{"formula": "C2CaNi2Sr", "sg": "#69", "xc": "HSE06", "calculated band-gap energy [eV]": 0.00}
{"formula": "GaAl4Sb3As2", "sg": "R3m", "xc": "optB88-vdW", "calculated band-gap energy [eV]": 0.00}
{"formula": "SeTe2", "sg": "#160", "case": "-1.2% biaxial strain in the (0001) plane", "xc": "r2SCAN+rVV10", "calculated band-gap energy [eV]": 0.61}
{"formula": "AlPS3Se", "sg": "P1", "case": "+1.6% biaxial strain in the (001) plane, other dimensions held", "xc": "PBEsol", "calculated band-gap energy [eV]": 1.83}
{"formula": "B4P3Sb", "sg": "#38", "case": "+1.5% uniaxial strain along [100]", "xc": "GFN1-xTB (tight binding)", "calculated band-gap energy [eV]": 1.20}
{"formula": "F2Fe2OPb2S2", "sg": "#139", "case": "at 6 GPa", "xc": "PBEsol+SOC", "calculated band-gap energy [eV]": 0.00}
{"formula": "C4GeMoW2", "sg": "#156", "case": "+1% biaxial strain in the (11-20) plane, other dimensions held", "xc": "PBEsol", "calculated band-gap energy [eV]": 0.00}
{"formula": "ordered Sn0.125Si0.375Ge0.5", "sg": "#156", "xc": "MS-PBEl", "calculated band-gap energy [eV]": 0.00}
{"formula": "MgScZnSn", "sg": "F-43m", "xc": "HISS", "calculated band-gap energy [eV]": 0.00}
{"formula": "ordered HfSi0.5Ge0.5", "sg": "#31", "xc": "HSE06", "calculated band-gap energy [eV]": 0.00}
{"formula": "Al3Ga3S3Se2Te", "sg": "#157", "case": "-1% biaxial strain in the (0001) plane", "xc": "HSE06+D3(BJ)", "calculated band-gap energy [eV]": 1.82}
{"formula": "Sn3AsO4F3", "sg": "R3", "case": "on the lattice of Sn3PO4F3", "xc": "vdW-DF2", "calculated band-gap energy [eV]": 3.19}
{"formula": "HfTiNi2Ge4", "sg": "P4mm", "case": "at 10 GPa", "xc": "PBEsol+DMFT", "calculated band-gap energy [eV]": 0.00}
{"formula": "GaNTi2", "sg": "#166", "case": "at 10 GPa", "xc": "HSE06", "calculated band-gap energy [eV]": 0.00}
{"formula": "AlB2GaN4", "sg": "#6", "case": "-3% biaxial strain in the (010) plane", "xc": "HSE06", "calculated band-gap energy [eV]": 5.50}
{"formula": "CoIrNbRu", "sg": "#47", "case": "+1.6% biaxial strain in the (001) plane, other dimensions held", "xc": "PBEsol", "calculated band-gap energy [eV]": 0.00}